Computed values

Task: estimate the LDA result for hexagonal Mg2Ni (P6222) (+1.2% biaxial strain in the (10-10) plane).
Answer: density of states within about 0.4 eV of the Fermi level 0.507 states/eV per atom

Q: What does PBE give for gamma′-Fe4C (Pm-3m) (spins alternating (111) planes)?
A: The density is 7.221 g/cm³ and the mean distance to the nearest neighbour is 2.042 Å.

Q: What does MACE-MPA-0 (machine-learned potential) give for In3AlGa2N6 (#157) (-1.5% [0001] uniaxial strain)?
A: The volume is 13.5 Å³/atom.

Task: estimate the PBE result for ordered Ga0.25Al0.75As (#6).
Answer: lattice constant a 6.654 Å, lattice constant b 4.050 Å, lattice constant c 7.004 Å, density 3.962 g/cm³, mean distance to the nearest neighbour 2.480 Å and β of the conventional cell 90.02 °

Q: What does r²SCAN give for WTiO4 (#65) ((010) biaxial strain, ε = +2%)?
A: The calculated band gap is 0.00 eV.

Task: estimate the LDA result for ordered W0.25Mo0.75N (#164) (+2% [1-100] uniaxial strain).
Answer: volume 9.8 Å³/atom

Task: estimate the PET-MAD-S 1.6 (machine-learned potential) result for Hf3Si3As8 (#44).
Answer: volume 22.3 Å³/atom

Q: What does SevenNet-l3i5 (machine-learned potential) give for Cs2AuInBr6 (#123)?
A: The formation energy is -1.15 eV/atom.

Q: What does PBEsol give for ordered Ga0.5Al0.5P0.5Sb0.5 (#25)?
A: The formation energy is -0.23 eV/atom.

Task: estimate the HSE06 result for a two-dimensional structure of GeO.
Answer: calculated smallest direct gap 3.327 eV

Task: estimate the HSE06@PBE result for InGa4AlP6 (#156).
Answer: calculated smallest direct gap 1.804 eV

Q: What does LDA give for MoReSe4 (P-6m2)?
A: The density of states at the Fermi level is 0.855 states/eV per atom and the largest spin moment on one atom is 0.000 μB.

Q: What does PET-OMAD-S (machine-learned potential) give for In2PAs (P-4m2)?
A: The volume is 26.8 Å³/atom.

Q: What does PBEsol give for a two-dimensional structure of VWS2Se2 (in the NbWS2Se2 lattice)?
A: The work function is 5.66 eV.

Q: What does PBE give for NaBaZrBiO6 (F-43m)?
A: The volume is 14.8 Å³/atom.

Task: estimate the HSEsol result for NaLiSe2 (P63/mmc).
Answer: calculated band gap 1.26 eV